Calculated properties

Q: What does PBEsol+SOC give for Hf2Mn4Al3 (space group P-3m1, #164) (AFM, alternating (11-20) planes)?
A: The mean density of states in a window of roughly ±0.4 eV centred on EF is 0.883 states/eV per atom, the max. atomic spin moment ms is 1.483 μB, the maximum absolute local orbital moment is 0.007 μB and the E − EFM (FM-initialized reference) is 32.31 meV per Mn atom.

Task: estimate the HSE06+D3(BJ) result for Nb3PtS8 (space group P-3m1, #164).
Answer: mean density of states in a window of roughly ±0.4 eV centred on EF 0.344 states/eV per atom

Q: What does PBEsol give for Ga6IrTeSe (space group P-62c, #190)?
A: The mean density of states in a window of roughly ±0.4 eV centred on EF is 0.365 states/eV per atom.

Task: estimate the PBEsol result for Sr2PdLiAs2 (space group Pmma, #51).
Answer: mean density of states in a window of roughly ±0.4 eV centred on EF 0.345 states/eV per atom

Q: What does MS-B86bl give for WAlO4 (space group Immm) (remark: doubtful: the cells may differ in a second way, such as a distortion that only some of them made, so their differences needn't come from the stated change)?
A: The mean density of states in a window of roughly ±0.4 eV centred on EF is 0.336 states/eV per atom.

Q: What does BEEF-vdW give for Fe5B2Si (space group I4/mcm, #140) (at 12 gigapascals)?
A: The mean density of states in a window of roughly ±0.4 eV centred on EF is 0.878 states/eV per atom, the spin polarization ratio near the Fermi energy is -41.85 % and the max. atomic spin moment ms is 1.843 μB.

Task: estimate the LDA result for Y4Sb3Bi (space group Cmmm, #65).
Answer: mean density of states in a window of roughly ±0.4 eV centred on EF 0.153 states/eV per atom

Q: What does WC give for CsMnOsO6 (space group P-31m, #162)?
A: The mean density of states in a window of roughly ±0.4 eV centred on EF is 0.406 states/eV per atom, the spin polarization ratio near the Fermi energy is 22.84 % and the max. atomic spin moment ms is 1.791 μB.

Task: estimate the r²SCAN result for Pb3ZnHg2Te6 (space group Cmmm, #65).
Answer: mean density of states in a window of roughly ±0.4 eV centred on EF 0.289 states/eV per atom

Q: What does r²SCAN+D3(BJ) give for AgSb2Br12 (space group P-1, #2)?
A: The mean density of states in a window of roughly ±0.4 eV centred on EF is 0.421 states/eV per atom, the Voigt–Reuss–Hill shear modulus is 7.93 GPa, the Hill Young's modulus EH is 20.25 GPa and the polycrystalline Poisson's ratio ν (Hill average) is 0.276.

Q: What does r²SCAN+rVV10 give for MnSnSb2O8 (space group Cmmm, #65) (remark: not the ground state)?
A: The mean density of states in a window of roughly ±0.4 eV centred on EF is 0.157 states/eV per atom, the spin polarization ratio near the Fermi energy is 88.82 % and the max. atomic spin moment ms is 4.239 μB.

Task: estimate the rev-vdW-DF2 result for Mn3PtNi2 (space group Pmma).
Answer: mean density of states in a window of roughly ±0.4 eV centred on EF 0.782 states/eV per atom, spin polarization ratio near the Fermi energy -25.97 % and max. atomic spin moment ms 3.566 μB